DFT results

According to rev-vdW-DF2, a single indium atom substituted into the tantalum lattice 2.2 Å beneath the (110) face (remark: this method missed its lab check on pure metals) has a substitution energy E_sub with InH3 gas minus 3/2 H2 as the In reservoir and solid Ta as the Ta reservoir of -1.35 eV and an E_seg (vs. equivalent site 4.6 Å deep, negative when this site is preferred) of 0.51 eV.
According to transition-state theory on r2SCAN+rVV10, the reaction Cl* + H* → HCl(g) (recombinative desorption; both atoms leave one Si atom) with both atoms from the first of two neighbouring top atoms that aren't dimerised (SiH-Cl and SiH-H) on Si(001)-2×1:H (otherwise fully H-covered) at −3.0% in-plane strain (surface cell area 2.22 nm²) (remark: this method missed its lab check on barriers) has a log10[k(400 °C)/s⁻¹] of -4.8, a log10[k(600 °C)/s⁻¹] of -0.5, a log10[k(800 °C)/s⁻¹] of 2.2 and a log10[k(1000 °C)/s⁻¹] of 4.1.
At the r2SCAN+rVV10 level, an aminated monoclinic HfO2(001) slab (bridging NH2: 3.8 nm⁻², bridging OH: 3.8 nm⁻²) with 3.8 HCl nm⁻² adsorbed (surface unit cell of 1.05 nm²) (remark: a rebuilt layer, which a real surface needn't reach; the starting surface has a lower form) shows an average Bader charge, before surface modification, on surface Hf atoms that receive 1 added Cl of 2.68 e, a mean net atomic charge (Bader) after modification, surface Hf with 1 added Cl neighbours of 2.68 e, a mean length of the intact back bonds to N, O before the modification (surface Hf bonded to 1 Cl of the added atoms) of 2.130 Å and a mean length of the intact back bonds to N, O after the modification (surface Hf bonded to 1 Cl of the added atoms) of 2.131 Å.
According to scalar-relativistic r2SCAN, a single gas-phase pair of neutral Te and Ba atoms (sign convention: + for a positive Ba end, state: lowest found) has a dipole moment with the atoms 2.4 Å apart of 7.91 D and a dipole moment with the atoms 2.6 Å apart of 9.59 D.